Computed values

formula; space group; system; theory; remark; substitution energy E_sub [eV]
Nb5W4; I4/mmm; zirconium substitutional on niobium (8-fold site), 1-in-15 replacement; MS0; doubtful: it includes the strain energy of another functional's geometry; 0.60
Ruddlesden-Popper dibarium stannate; -; carbon substitutional on oxygen (next to 1 Sn), 1-in-20 replacement; r²SCAN+rVV10; doubtful: it includes the strain energy of another functional's geometry; 7.96
Y2Hf3Zn2; R3m; gallium substitutional on zinc (next to 4 Hf, 4 Y and 3 Zn), 1-in-8 replacement; r²SCAN+SOC; doubtful: it includes the strain energy of another functional's geometry; -0.47
Hf2Ge; I4/mcm; silicon substitutional on germanium, 1-in-8 replacement; PBEsol+SOC; -; -0.23
Ruddlesden-Popper Sr3Fe2O6; -; manganese substitutional on iron, 1-in-8 replacement; r2SCAN; not the ground state; -1.42
LaCoIn5; P4/mmm; Y substituting for La, 1 in 4; vdW-DF-cx; doubtful: it includes the strain energy of another functional's geometry; 0.11
Nb5As4; I4/m; tantalum substitutional on niobium (12-fold site), 1-in-15 replacement; MACE-MPA-0 (machine-learned potential); -; 0.14
Zr6NO; R32; sulfur substitutional on oxygen, 1-in-4 replacement; r²SCAN+D3(BJ)-ATM; doubtful: a label or description may not fit the structure that was computed; 2.63
Sc2Pd4ZnIn; R-3m; Mg substituting for Sc, 1 in 8; r2SCAN; -; 0.76
AuGaTe2; P1; cadmium substitutional on gallium (next to 1 Au and 4 Te), 1-in-8 replacement; optB88-vdW; doubtful: it includes the strain energy of another functional's geometry; 0.14
LaPd4Ge2; P42/mnm; tin substitutional on germanium, 1-in-8 replacement; PBEsol; -; 0.38
MgCu2In; P63/mmc; gold substitutional on copper, 1-in-12 replacement; r2SCAN; -; -0.70
In6PAsSb4; P1; tin substitutional on antimony (site 3 of 4), 1-in-8 replacement; PBEsol; -; 0.63
BaSr2RhO5; Immm; bismuth substitutional on rhodium, 1-in-4 replacement; MACE-MPA-0 (machine-learned potential); -; -0.16
Ge2Si13C; Cm; As substituting for Si (site 13 of 13), 1 in 39; r2SCAN; -; 0.16
cesium tribromocuprate(II) (CsCuBr3); C2221; silver substitutional on copper, 1-in-8 replacement; r²SCAN+D4; doubtful: it includes the strain energy of another functional's geometry; 0.09
Y6ScGaN8; R-3m; silicon substitutional on nitrogen (site 2 of 4), 1-in-24 replacement; r²SCAN+rVV10; -; 6.76
AuAl; Cmcm; In substituting for Al, 1 in 12; r2SCAN; -; 0.47
Sr2Au4CuSi3; P-4m2; nickel substitutional on gold (site 2 of 3), 1-in-12 replacement; OFR2; doubtful: it includes the strain energy of another functional's geometry; 0.02
chalcopyrite CuAlSe2; I-42d; As substituting for Cu, 1 in 10; r²SCAN+D3(BJ)-ATM+SOC; doubtful: it includes the strain energy of another functional's geometry; 2.66
Ti2MnIn; P4/mmm; zinc substitutional on indium, 1-in-8 replacement; PBEsol; -; -0.04
PbAt2; C2/m; I substituting for At, 1 in 24; LDA; -; -0.45
Sc6Sn2Si; P31m; titanium substitutional on scandium (12-fold site), 1-in-18 replacement; r2SCAN; doubtful; -0.68
ZrCuAl2; P4/mmm; gallium substitutional on aluminum, 1-in-16 replacement; r²SCAN-L; doubtful: it includes the strain energy of another functional's geometry; -0.01
B5P3AsSb; R3m; silicon substitutional on phosphorus (site 3 of 3), 1-in-12 replacement; HSE06; -; 1.42
Ga3Se2S; P3m1; phosphorus substitutional on sulfur (site 2 of 2), 1-in-6 replacement; LDA; doubtful: it includes the strain energy of another functional's geometry; 1.85
NbW3S6Te2; P3m1; nitrogen substitutional on sulfur (site 2 of 6), 1-in-18 replacement; MACE-MPA-0 (machine-learned potential); doubtful: it includes the strain energy of another functional's geometry; 1.84
Ta3TeI7; P63mc; selenium substitutional on iodine (site 2 of 3), 1-in-28 replacement; r²SCAN+D3(BJ); -; -0.02
CaAg4Al6; P-6m2; cadmium substitutional on silver (9-fold site), 1-in-12 replacement; r2SCAN; -; 0.97
MgNiAu6; P4/mmm; calcium substitutional on magnesium, 1-in-4 replacement; mBEEF; -; 0.19
Te; P212121; Bi substituting for Te (site 2 of 4), 1 in 32; PET-OMAD-S (machine-learned potential); -; 0.07
WRh3; P63/mmc; indium substitutional on rhodium, 1-in-18 replacement; LDA; doubtful: it includes the strain energy of another functional's geometry; 1.35